First-principles data

compound & symmetry & case & theory & remark & result \\
\hline
TiNbSi4 & Amm2 & - & LDA & - & computed energy band gap 0.00 eV \\
LuAuSn & F-43m & (110) slab, 9.3 Å thick & PET-MAD-S 1.6 (machine-learned potential) & - & surface formation energy 1.36 J m-2 \\
KNa2AsO4 & I-42m & (100) surface, 11.5 Å film & r²SCAN & - & surface formation energy 0.58 J m-2 \\
MgZrTiO$_{5}$ & Amm2 & N$_{\mathrm{O}}$ defect (next to 2 Mg and 2 Ti), x_N = 10% & LDA & - & total magnetic moment per cell 1 μB; largest local magnetic moment (spin contribution) 0.257 μB \\
BiRuO3 & R3c & - & r²SCAN & doubtful & mean density of states in a window of roughly ±0.4 eV centred on E$_{F}$ 0.555 states/eV per atom \\
La$_{4}$BiSb & I4mm & - & SevenNet-0 (machine-learned potential) & - & C$_{44}$ 14.01 GPa; polycrystalline Poisson's ratio ν (Hill average) 0.371; longitudinal wave velocity of the polycrystalline aggregate 3.142 km/s; isotropic aggregate V$_{S}$ 1.421 km/s; Debye temperature from elastic constants 147.7 K \\
TiSn2S3Se3 & P3m1 & Bi substituting for Sn (site 2 of 2), 1 in 8 & r2SCAN+D3(BJ) & doubtful: the moment doesn't fit the electron count, so bands are partly filled on this k-mesh & total magnetic moment per cell 0.556 μB; largest local magnetic moment (spin contribution) 0.056 μB \\
Ag2Cu2Al & I4mm & (110) surface, 4.2 Å film & r²SCAN & - & workfunction 4.57 eV \\
SnC & P63mc & - & PBEsol & - & cell length a 3.551 angstrom; c lattice constant 11.61 angstrom \\
thenardite (sodium sulfate) & Fddd & (010) slab, 12.2 Å thick & HSE03 & - & computed minimum vertical band gap 5.814 eV \\
SnGe & P63/mmc & (11-20) surface, 4.1 Å film & r²SCAN & doubtful: it includes the strain energy of another functional's geometry & surface formation energy 0.45 J m-2 \\
ScY$_{2}$AlO$_{6}$ & P-6m2 & (11-20) slab, 3.5 Å thick & r²SCAN & - & VBM depth below vacuum 6.12 eV \\